cubic Mg-Pd compound MgPd (space group No. 221), at the lattice parameters of MgAu by r2SCAN → density of states within about 0.2 eV of the Fermi level 0.452 states/eV per atom, mean Fermi velocity 8.395 10⁵ m/s, Drude plasma energy (mean over directions) 7.690 eV, resistivity times mean free path, ρλ (mean over directions) 8.400 10⁻¹⁶ Ω m²
tetragonal Sc-Au compound ScAu4 (space group No. 87) by vdW-DF-C09 → density of states within about 0.2 eV of the Fermi level 0.282 states/eV per atom
tetragonal SrPd2P2 (strontium palladium phosphide) (space group No. 139) by LDA (VWN) → density of states within about 0.2 eV of the Fermi level 0.367 states/eV per atom
trigonal Ag-Al compound AgAl (space group No. 156) by optB86b-vdW → density of states within about 0.2 eV of the Fermi level 0.266 states/eV per atom, mean Fermi velocity 8.806 10⁵ m/s
rhombohedral elemental antimony, (0001) biaxial strain, ε = +1% by PBEsol (remark: doubtful: the k-mesh, or the interpolation on it, may be too coarse) → density of states within about 0.2 eV of the Fermi level 0.065 states/eV per atom
hexagonal tantalum monophosphide (space group No. 194) by r2SCAN (remark: doubtful) → density of states within about 0.2 eV of the Fermi level 0.564 states/eV per atom
cubic V-Co compound V3Co (space group No. 223) by r2SCAN (remark: doubtful) → density of states within about 0.2 eV of the Fermi level 0.624 states/eV per atom
A15 Ta3Au by PBEsol → density of states within about 0.2 eV of the Fermi level 1.392 states/eV per atom, shear modulus (Hill average) 75.43 GPa, Young's modulus (Hill average) 203.2 GPa, elastic constant C11 423.6 GPa, elastic constant C12 119.6 GPa, elastic constant C44 45.25 GPa
cubic zirconium(IV) carbide, pressurized to 2 GPa by PBEsol → density of states within about 0.2 eV of the Fermi level 0.153 states/eV per atom, mean Fermi velocity 5.592 10⁵ m/s, Drude plasma energy (mean over directions) 3.223 eV, resistivity times mean free path, ρλ (mean over directions) 30.32 10⁻¹⁶ Ω m²
trigonal HfWN (hafnium tungsten nitride) (space group No. 156) by r2SCAN → density of states within about 0.2 eV of the Fermi level 0.303 states/eV per atom, mean Fermi velocity 6.477 10⁵ m/s, shear modulus (Hill average) 134.6 GPa, Young's modulus (Hill average) 344.9 GPa, elastic constant C11 448.8 GPa, elastic constant C12 122.4 GPa
RbBi2 (space group Fd-3m), on the lattice of KBi2 by optB88-vdW (remark: doubtful) → density of states within about 0.2 eV of the Fermi level 0.315 states/eV per atom
tetragonal SrCd2Si2 (strontium cadmium silicide) (space group No. 139) by LDA → density of states within about 0.2 eV of the Fermi level 0.279 states/eV per atom